Computed values

| formula | system | theory | remark | result |
|---|---|---|---|---|
| B-doped wurtzite GaN with B on 4.17% of cation sites | (0001) film, 0% biaxial strain, one Ga₄₆B₂N₄₈ SQS, single-domain | DFT (PBEsol) | the same calculation in r2SCAN+rVV10 missed its lab check | out-of-plane d33,f of a substrate-clamped film 1.81 pm/V |
| wurtzite AlN co-doped with B (12.5% of cation sites) and La (12.5% of cation sites) | σ = 0, monodomain, single SQS configuration, Al₃₆B₆La₆N₄₈ | DFT (r2SCAN) | the same calculation in r2SCAN+rVV10 missed its lab check | thin-film piezoelectric coefficient d33,f along c, substrate-clamped 5.59 pm/V |
| wurtzite AlN co-doped with Ca (16.7% of cation sites) and Hf (16.7% of cation sites) | (0001) film, -1% biaxial strain, one Al₃₂Ca₈Hf₈N₄₈ SQS, single-domain | r2SCAN+rVV10 | this method missed its lab check | out-of-plane d33,f of a substrate-clamped film 6.29 pm/V |
| B-doped wurtzite AlN with B on 8.33% of cation sites | (0001) film, -2% biaxial strain, one Al₄₄B₄N₄₈ SQS, single-domain | DFT (PBEsol) | the same calculation in r2SCAN+rVV10 missed its lab check | out-of-plane d33,f of a substrate-clamped film 2.56 pm/V |
| vacancy-compensated Zn-doped Pca2₁ Hf₀.₅Zr₀.₅O₂, Zn on 3.12% of cation sites and vacancies on 1.56% of O sites | (001)-oriented film, ε = +2% (biaxial), one Zr₁₆Hf₁₅ZnO₆₃ special quasirandom structure, monodomain, x1 along the long cell axis, x3 along P referenced to fluorite | r2SCAN+rVV10 | not checked against measurements | out-of-plane d33,f of a substrate-clamped film -5.53 pm/V |
| Hf₀.₅Zr₀.₅O₂ in the polar orthorhombic phase (space group Pca2_1, No. 29) with uncompensated V_O on 1.56% of O sites | (111)-oriented film, ε = 0% (biaxial), one Hf₁₆Zr₁₆O₆₃ special quasirandom structure, monodomain, x1 along the long cell axis, x3 along P referenced to fluorite | DFT (r2SCAN) | not checked against measurements | out-of-plane d33,f of a substrate-clamped film -2.67 pm/V |
| wurtzite GaN with Mg on 8.33% of the cation sites and Zr on 8.33% of the cation sites | (0001) film at -2% biaxial strain, one quasi-random Ga40Mg4Zr4N48 cell, single domain | DFT (PBEsol) | the same calculation in r2SCAN+rVV10 missed its lab check | out-of-plane d33,f of a substrate-clamped film 2.65 pm/V |
| wurtzite AlN co-doped with Mg (16.7% of cation sites) and Ti (16.7% of cation sites) | (0001) film, 0% biaxial strain, one Al₃₂Mg₈Ti₈N₄₈ SQS, single-domain | r2SCAN+rVV10 | this method missed its lab check | out-of-plane d33,f of a substrate-clamped film 7.33 pm/V |
| vacancy-compensated Gd-doped Pca2₁ ZrO₂, Gd on 6.25% of cation sites and vacancies on 1.56% of O sites | (001)-oriented film, ε = -3% (biaxial), one Zr₃₀Gd₂O₆₃ special quasirandom structure, monodomain, x1 along the long cell axis, x3 along P referenced to fluorite | DFT (r2SCAN) | not checked against measurements; functionals disagree widely | out-of-plane d33,f of a substrate-clamped film 1.58 pm/V |
| Al-doped polar orthorhombic (Pca2_1) Hf₀.₅Zr₀.₅O₂ with Al on 6.25% of cation sites, compensating vacancies on 1.56% and uncompensated vacancies on 3.12% of the O sites | fully relaxed, one Hf₁₅Zr₁₅Al₂O₆₁ special quasirandom structure (SQS), single-domain, x_1 along the long axis and x_3 along P, with P referenced to fluorite | hybrid DFT (HSE06) | not checked against measurements | thin-film piezoelectric coefficient d33,f along c, substrate-clamped -3.81 pm/V |
| vacancy-compensated Ca-doped Pca2₁ Hf₀.₅Zr₀.₅O₂, Ca on 3.12% of cation sites and vacancies on 1.56% of O sites | (001)-oriented film, ε = -2% (biaxial), one Zr₁₆Hf₁₅CaO₆₃ special quasirandom structure, monodomain, x1 along the long cell axis, x3 along P referenced to fluorite | DFT (PBEsol) | not checked against measurements; functionals disagree widely | out-of-plane d33,f of a substrate-clamped film -1.77 pm/V |
| polar orthorhombic (Pca21) HfO2 with Ba on 3.12% of the cation sites and compensating vacancies on 1.56% of the O sites | (111) film at +3% biaxial strain, one quasi-random Hf31BaO63 cell, single domain, axis 1 the long one and 3 along the polarization as counted from fluorite | DFT (PBEsol) | not checked against measurements; functionals disagree widely | out-of-plane d33,f of a substrate-clamped film -1.47 pm/V |